Calculated properties

According to r2SCAN+rVV10, tetragonal Al3 Cu1 La2 Zn4 (P-4m2, #115) has a ΔHf of -0.4 eV/atom.
At the PBEsol+SOC level, the trigonal Ce1 Li3 Sb2 (10-10) surface (P-3m1, #164) (film thickness 7.9 Å) shows a net magnetic moment μ of 0.2 Bohr magnetons per atom.
At the r2SCAN+D3(BJ) level, monoclinic Br1 I1 Sc1 (P21/m, #11) shows an average DOS within approximately ±0.4 eV of the Fermi level of 0.718 states/eV per atom, a shear modulus (VRH average) of 11.02 GPa, a Young's modulus E in the Hill approximation of 27.96 GPa and a Poisson's ratio (Voigt–Reuss–Hill average) of 0.268.
At the DFT-LDA level, trigonal C1 Ge1 Pb1 (P-3m1, #164) (remark: doubtful: it includes the strain energy of another functional's geometry) shows a ΔHf of 0.9 eV/atom.
At the r2SCAN+SOC level, tetragonal Bi1 Co1 La3 (I4/mcm, #140) shows an average DOS within approximately ±0.4 eV of the Fermi level of 0.657 states/eV per atom.
At the HSE level, a neutral sulfur interstitial in rhombohedral P3 S1 Sc8 Te3 (R-3m, #166) (30 atoms per supercell) shows an average DOS within approximately ±0.4 eV of the Fermi level of 0.363 states/eV per atom.
According to GGA-PBEsol, MgRuO4 (P21/c) has a V/N of 11 Å^3/atom.
According to GGA-PBEsol, rhombohedral Mg1 Pd4 Sn2 (R-3m, #166) has an average DOS within approximately ±0.4 eV of the Fermi level of 0.471 states/eV per atom.
According to HSEsol, the rhombohedral Cu2 Mg1 Se2 (11-20) surface (R-3m, #166) (film thickness 3.9 Å) has an electron affinity (EA) of 3.3 eV.
At the r²SCAN level, a nickel dopant on an aluminum site (8-fold site) in orthorhombic Al3 Pd5 (Pbam, #55) (substituted fraction x = 1/12) shows a cell parameter a of 5.374 Å, a lattice constant b of 10.55 Å, a length of lattice vector c of 3.998 Å, a mean dopant–neighbour distance over the 8 closest atoms of 2.601 Å and a relative change in mean atomic volume of -0.829 %.
At the r2SCAN+rVV10 level, a gallium dopant on a chromium site in tetragonal Cr1 Cu2 Se4 (P-42m, #111) (substituted fraction x = 1/4) shows a calculated width of the largest electronic gap close to EF of 0.263 eV and a calculated occupied-unoccupied gap of 0.000 eV.
At the r²SCAN level, a neutral In-on-Ga antisite in In2GaAlSb4 (P-4m2) (32-atom cell, from the pure elements) shows a ΔEf of -0.1 eV.
According to HSE, trigonal Co9 Ta2 W1 (P-3m1, #164) has a calculated VBM–CBM gap of 0.0 eV.
According to r2SCAN+rVV10, the orthorhombic Ca1 Sr5 (010) surface (Pmmn, #59) (film thickness 6.2 Å) has a surface energy γ of 0.5 J m-2.
According to HSE, the orthorhombic Br5 Cs1 Mg1 Rb2 (100) surface (Immm, #71) (film thickness 10.5 Å) has an ionization energy of 6.0 eV.
At the vdW-DF-cx level, a neutral rhodium monovacancy in cubic Rh3 Ru1 (Pm-3m, #221) (32 atoms per supercell) shows an average DOS within approximately ±0.4 eV of the Fermi level of 1.293 states/eV per atom.
At the HSE level, orthorhombic Cs1 H2 Pd1 Rb1 (Cmcm, #63) shows a θD from elastic constants of 135.4 K.
According to r2SCAN+SOC, a silicon dopant on a gallium site (next to 2 Ga, 6 Zn and 4 Zr) in orthorhombic Ga3 Zn3 Zr2 (Pmmm, #47) (substituted fraction x = 1/12) (remark: doubtful: it includes the strain energy of another functional's geometry) has a ΔE_sub of 0.3 eV.
According to HSE, the monoclinic Cl1 Cu1 In2 Se3 (010) surface (Cm, #8) (film thickness 10.2 Å) has a calculated direct band gap of 1.856 eV.
According to r²SCAN, orthorhombic O5 Ti1 W1 (Pmm2, #25) has a cell parameter a of 3.800 Å, a lattice constant b of 12.62 Å and a length of lattice vector c of 3.827 Å.
At the HSE12s level, the tetragonal Ni3 Sc2 Y1 (110) surface (P4/mmm, #123) (film thickness 6.8 Å) (remark: doubtful: it includes the strain energy of another functional's geometry) shows a surface energy γ of 1.3 J m-2.
At the HSE level, orthorhombic Cd1 Cu2 Nd2 (Cmmm, #65) shows an average DOS within approximately ±0.2 eV of the Fermi level of 0.675 states/eV per atom, a spin polarization P close to the Fermi level of 23.98 % and a highest spin magnetic moment among all atomic sites of 3.147 Bohr magnetons.
According to PBEsol+DMFT, the orthorhombic As3 Fe2 Ti4 (010) surface (Amm2, #38) (film thickness 5.5 Å) has a largest persistent d-electron local moment in the paramagnet of 2.171 Bohr magnetons and a largest instantaneous d-shell magnetic moment of 2.505 Bohr magnetons.
At the r²SCAN level, neutral antisite silver on the zirconium sublattice (13-fold site) in tetragonal Ag1 Zn2 Zr3 (P4/mmm, #123) (24 atoms per supercell) shows an average outward displacement of the defect's nearest neighbors of -0.044 Å and a maximum host-atom displacement Δr_max of 0.192 Å.